First-principles data

When the reaction C2H5O* + H2 → C2H6O + H* at a full inhibitor layer of iodoethane (bound by EtI + H* → C2H5* + HI; 4.5 per nm²) on amorphous Al2O3 with 7.2 OH per nm² (1.11 nm² cell) is calculated with r2SCAN+rVV10 (remark: one patch of a glass that a learned potential made; the slab has a lower form), the length of the new H-Al bond in the product is 1.75 Å.